First-principles data

titanium zinc nitride (Ti3ZnN) (space group P6_3/mmc, hexagonal); PET-OMAD-S (machine-learned potential); VRH shear modulus G 67.27 GPa; isotropic Young's modulus in the Voigt–Reuss–Hill (VRH) scheme 173.2 GPa; elastic constant C11 250.8 GPa; elastic constant C12 78.68 GPa; elastic constant C13 74.48 GPa; elastic constant C33 265.7 GPa
zirconium tantalum tungsten silicide (Zr2TaWSi2) (space group Pmn2_1, orthorhombic); MACE-MPA-0 (machine-learned potential); VRH shear modulus G 107.3 GPa; isotropic Young's modulus in the Voigt–Reuss–Hill (VRH) scheme 270.9 GPa; highest Gamma-point phonon wavenumber of the calculated cell 371.6 cm-1; Hill-averaged Poisson ratio 0.262; longitudinal sound velocity vl (polycrystalline) 5.880 km/s; S-wave velocity of the polycrystalline material 3.340 km/s
Au2In3Sb3P2 (space group C2/m, monoclinic); MACE-MPA-0 (machine-learned potential); VRH shear modulus G 16.65 GPa; isotropic Young's modulus in the Voigt–Reuss–Hill (VRH) scheme 45.53 GPa; highest Gamma-point phonon wavenumber of the calculated cell 180.5 cm-1; Hill-averaged Poisson ratio 0.367; longitudinal sound velocity vl (polycrystalline) 3.120 km/s; S-wave velocity of the polycrystalline material 1.430 km/s
Ga3AlP2NAs (space group Pm); DFT-PBEsol; VRH shear modulus G 49.49 GPa; isotropic Young's modulus in the Voigt–Reuss–Hill (VRH) scheme 125.7 GPa; mixing enthalpy with respect to Pm Ga3AlP3As and Pm Ga3AlN3As 104.0 meV per atom; Hill-averaged Poisson ratio 0.270; HV (empirical estimate) 7.472 GPa; longitudinal sound velocity vl (polycrystalline) 5.979 km/s
calcium nickel copper silicide (Ca2Ni3CuSi2) (space group P3m1, trigonal); PET-OMat-S (machine-learned potential); VRH shear modulus G 38.59 GPa; isotropic Young's modulus in the Voigt–Reuss–Hill (VRH) scheme 99.06 GPa; elastic constant C11 191.5 GPa; elastic constant C12 72.20 GPa; elastic constant C13 27.20 GPa; elastic constant C33 101.5 GPa
scandium hafnium oxide (Sc2HfO5) (space group Cmcm, orthorhombic); SevenNet-l3i5+D3(BJ) (machine-learned potential); VRH shear modulus G 60.19 GPa; isotropic Young's modulus in the Voigt–Reuss–Hill (VRH) scheme 161.0 GPa; highest Gamma-point phonon wavenumber of the calculated cell 734.7 cm-1; Hill-averaged Poisson ratio 0.338; longitudinal sound velocity vl (polycrystalline) 6.764 km/s; S-wave velocity of the polycrystalline material 3.350 km/s
hafnium platinum silicide (Hf2PtSi2) (space group P4/mbm, tetragonal); PET-OMat-S (machine-learned potential); VRH shear modulus G 83.64 GPa; isotropic Young's modulus in the Voigt–Reuss–Hill (VRH) scheme 214.3 GPa; elastic constant C11 259.2 GPa; elastic constant C12 115.4 GPa; elastic constant C13 123.8 GPa; elastic constant C33 226.8 GPa
Fe2Co2Pd (space group I4/mmm); PET-OMat-S (machine-learned potential); VRH shear modulus G 63.64 GPa; isotropic Young's modulus in the Voigt–Reuss–Hill (VRH) scheme 169.6 GPa; elastic constant C11 218.8 GPa; elastic constant C12 131.8 GPa; elastic constant C13 155.4 GPa; elastic constant C33 197.2 GPa
La6Ba2Te3S5 (space group Imm2, orthorhombic); SevenNet-l3i5 (machine-learned potential); VRH shear modulus G 21.12 GPa; isotropic Young's modulus in the Voigt–Reuss–Hill (VRH) scheme 55.87 GPa; highest Gamma-point phonon wavenumber of the calculated cell 241.0 cm-1; mixing enthalpy with respect to Cmmm BaLa3Te4 and Cmmm BaLa3S4 82.55 meV per atom; Hill-averaged Poisson ratio 0.323; longitudinal sound velocity vl (polycrystalline) 3.801 km/s
Ba4AlInSn2As2 (space group Pm); MACE-MPA-0 (machine-learned potential); VRH shear modulus G 12.10 GPa; isotropic Young's modulus in the Voigt–Reuss–Hill (VRH) scheme 30.83 GPa; highest Gamma-point phonon wavenumber of the calculated cell 326.9 cm-1; mixing enthalpy with respect to P21/m Ba2AlSnAs and P21/m Ba2InSnAs 1.861 meV per atom; Hill-averaged Poisson ratio 0.274; longitudinal sound velocity vl (polycrystalline) 2.856 km/s
PbGe3O8 (space group P2, monoclinic); DFT-r2SCAN; VRH shear modulus G 98.37 GPa; isotropic Young's modulus in the Voigt–Reuss–Hill (VRH) scheme 257.1 GPa; mixing enthalpy with respect to Pbcn PbO2 and Pbcn GeO2 58.77 meV per atom; Hill-averaged Poisson ratio 0.307; longitudinal sound velocity vl (polycrystalline) 6.870 km/s; S-wave velocity of the polycrystalline material 3.628 km/s
NbFeNiGa intermetallic (space group I-4m2, tetragonal); PET-OMat-S (machine-learned potential); VRH shear modulus G 67.78 GPa; isotropic Young's modulus in the Voigt–Reuss–Hill (VRH) scheme 181.4 GPa; elastic constant C11 234.2 GPa; elastic constant C12 166.9 GPa; elastic constant C13 158.4 GPa; elastic constant C33 246.8 GPa
Fe2Co2Al intermetallic (space group R-3m, rhombohedral); EAM (force field); VRH shear modulus G 67.37 GPa; isotropic Young's modulus in the Voigt–Reuss–Hill (VRH) scheme 176.1 GPa; elastic constant C11 275.8 GPa; elastic constant C12 109.7 GPa; elastic constant C13 85.98 GPa; elastic constant C33 254.6 GPa
GaIn4P3As2 (space group Imm2, orthorhombic); PET-OMAD-S (machine-learned potential); VRH shear modulus G 29.40 GPa; isotropic Young's modulus in the Voigt–Reuss–Hill (VRH) scheme 76.08 GPa; Hill-averaged Poisson ratio 0.294; HV (empirical estimate) 4.439 GPa; longitudinal sound velocity vl (polycrystalline) 4.459 km/s; S-wave velocity of the polycrystalline material 2.409 km/s
HgTeCl (space group P-1, triclinic); PET-OMAD-S+D3(BJ) (machine-learned potential); VRH shear modulus G 9.59 GPa; isotropic Young's modulus in the Voigt–Reuss–Hill (VRH) scheme 26.13 GPa; Hill-averaged Poisson ratio 0.362
CoNi2Cu5 intermetallic (space group R3m, rhombohedral); EAM (force field); VRH shear modulus G 62.25 GPa; isotropic Young's modulus in the Voigt–Reuss–Hill (VRH) scheme 162.5 GPa; elastic constant C11 250.3 GPa; elastic constant C12 98.51 GPa; elastic constant C13 74.71 GPa; elastic constant C33 253.3 GPa
NaBaBO3 (space group C2/m); SevenNet-l3i5 (machine-learned potential); VRH shear modulus G 26.83 GPa; isotropic Young's modulus in the Voigt–Reuss–Hill (VRH) scheme 70.60 GPa; Hill-averaged Poisson ratio 0.316; longitudinal sound velocity vl (polycrystalline) 4.809 km/s; S-wave velocity of the polycrystalline material 2.497 km/s; θD^el 344.5 K
Au8Pd8PtRuBa6 (space group P2, monoclinic); PET-OMat-S (machine-learned potential); VRH shear modulus G 29.75 GPa; isotropic Young's modulus in the Voigt–Reuss–Hill (VRH) scheme 79.38 GPa; highest Gamma-point phonon wavenumber of the calculated cell 176.2 cm-1; mixing enthalpy with respect to P2 Ba3PtPd4Au4 and P2 Ba3RuPd4Au4 -2.829 meV per atom; Hill-averaged Poisson ratio 0.334; longitudinal sound velocity vl (polycrystalline) 3.282 km/s
Ga2SeTe2 (space group Cm, monoclinic); DFT-r2SCAN; VRH shear modulus G 17.90 GPa; isotropic Young's modulus in the Voigt–Reuss–Hill (VRH) scheme 43.96 GPa; Hill-averaged Poisson ratio 0.228; longitudinal sound velocity vl (polycrystalline) 3.123 km/s; S-wave velocity of the polycrystalline material 1.854 km/s; θD^el 196.3 K
Co6BSn2 (space group Fm-3m); SevenNet-0 (machine-learned potential); VRH shear modulus G 51.11 GPa; isotropic Young's modulus in the Voigt–Reuss–Hill (VRH) scheme 141.1 GPa; elastic constant C11 261.3 GPa; elastic constant C12 164.3 GPa; elastic constant C44 52.92 GPa; Hill-averaged Poisson ratio 0.380
PtAu5Cu6 (space group Immm); PET-OMat-S (machine-learned potential); VRH shear modulus G 40.09 GPa; isotropic Young's modulus in the Voigt–Reuss–Hill (VRH) scheme 110.3 GPa; Hill-averaged Poisson ratio 0.376; longitudinal sound velocity vl (polycrystalline) 3.702 km/s; S-wave velocity of the polycrystalline material 1.649 km/s; θD^el 226.4 K
InAlRhIrFe2Hf2 (space group I2_12_12_1, orthorhombic); PET-OMat-S (machine-learned potential); VRH shear modulus G 88.98 GPa; isotropic Young's modulus in the Voigt–Reuss–Hill (VRH) scheme 228.3 GPa; highest Gamma-point phonon wavenumber of the calculated cell 298.7 cm-1; mixing enthalpy with respect to P-4m2 Hf2Fe2IrRhAl2 and P-4m2 Hf2Fe2IrRhIn2 5.123 meV per atom; Hill-averaged Poisson ratio 0.283; longitudinal sound velocity vl (polycrystalline) 4.906 km/s
Zr6SiSb2 (space group P-62m, hexagonal); PET-MAD-S 1.6 (machine-learned potential); VRH shear modulus G 49.66 GPa; isotropic Young's modulus in the Voigt–Reuss–Hill (VRH) scheme 128.7 GPa; elastic constant C11 174.0 GPa; elastic constant C12 75.68 GPa; elastic constant C13 78.02 GPa; elastic constant C33 138.2 GPa
lanthanum indium gallium oxide (La2InGaO6) (space group P2_1/c, monoclinic); SevenNet-l3i5 (machine-learned potential); VRH shear modulus G 61.28 GPa; isotropic Young's modulus in the Voigt–Reuss–Hill (VRH) scheme 161.8 GPa; highest Gamma-point phonon wavenumber of the calculated cell 593.5 cm-1; mixing enthalpy with respect to Pnma LaInO3 and Pnma LaGaO3 12.30 meV per atom; Hill-averaged Poisson ratio 0.320; longitudinal sound velocity vl (polycrystalline) 5.780 km/s
Ni8Cu intermetallic (space group I4/mmm, tetragonal); PET-OMat-S (machine-learned potential); VRH shear modulus G 86.00 GPa; isotropic Young's modulus in the Voigt–Reuss–Hill (VRH) scheme 225.5 GPa; elastic constant C11 338.2 GPa; elastic constant C12 94.07 GPa; elastic constant C13 164.6 GPa; elastic constant C33 266.1 GPa
iron boride (Fe5B2) (space group Cmmm, orthorhombic); SevenNet-0 (machine-learned potential); VRH shear modulus G 83.94 GPa; isotropic Young's modulus in the Voigt–Reuss–Hill (VRH) scheme 225.5 GPa; Hill-averaged Poisson ratio 0.343; longitudinal sound velocity vl (polycrystalline) 6.946 km/s; S-wave velocity of the polycrystalline material 3.393 km/s; θD^el 530.5 K
Li2B2Se3S (space group C2, monoclinic); MACE-MPA-0 (machine-learned potential); VRH shear modulus G 26.74 GPa; isotropic Young's modulus in the Voigt–Reuss–Hill (VRH) scheme 69.39 GPa; highest Gamma-point phonon wavenumber of the calculated cell 626.0 cm-1; mixing enthalpy with respect to I-42d LiBSe2 and I-42d LiBS2 8.365 meV per atom; Hill-averaged Poisson ratio 0.297; longitudinal sound velocity vl (polycrystalline) 5.031 km/s
Ta2V6Pd intermetallic (space group Immm, orthorhombic); PET-OMat-S (machine-learned potential); VRH shear modulus G 47.26 GPa; isotropic Young's modulus in the Voigt–Reuss–Hill (VRH) scheme 130.3 GPa; highest Gamma-point phonon wavenumber of the calculated cell 268.7 cm-1; mixing enthalpy with respect to I4/mmm Ta8Pd and I4/mmm V8Pd 24.18 meV per atom; Hill-averaged Poisson ratio 0.378; longitudinal sound velocity vl (polycrystalline) 4.984 km/s
Sc3Sb2S (space group P-3m1, trigonal); SevenNet-l3i5 (machine-learned potential); VRH shear modulus G 32.43 GPa; isotropic Young's modulus in the Voigt–Reuss–Hill (VRH) scheme 85.17 GPa; elastic constant C11 116.0 GPa; elastic constant C12 49.98 GPa; elastic constant C13 62.39 GPa; elastic constant C33 101.5 GPa
Sr3AsSb (space group Pmmn, orthorhombic); PET-MAD-S 1.6+D3(BJ) (machine-learned potential); VRH shear modulus G 22.87 GPa; isotropic Young's modulus in the Voigt–Reuss–Hill (VRH) scheme 56.63 GPa; Hill-averaged Poisson ratio 0.238; longitudinal sound velocity vl (polycrystalline) 3.904 km/s; S-wave velocity of the polycrystalline material 2.289 km/s; θD^el 231.0 K
chalcopyrite InAgSe2 (space group I-42d, tetragonal); DFT (LDA); VRH shear modulus G 13.81 GPa; isotropic Young's modulus in the Voigt–Reuss–Hill (VRH) scheme 38.64 GPa; elastic constant C11 74.59 GPa; elastic constant C12 60.03 GPa; elastic constant C13 57.75 GPa; elastic constant C33 72.99 GPa
Zn6Sb3AsO12 (space group Pc, monoclinic); SevenNet-0+D3(BJ) (machine-learned potential); VRH shear modulus G 14.99 GPa; isotropic Young's modulus in the Voigt–Reuss–Hill (VRH) scheme 36.90 GPa; highest Gamma-point phonon wavenumber of the calculated cell 715.2 cm-1; mixing enthalpy with respect to P21/c Zn3As2O6 and P21/c Zn3Sb2O6 2.766 meV per atom; Hill-averaged Poisson ratio 0.231; longitudinal sound velocity vl (polycrystalline) 2.934 km/s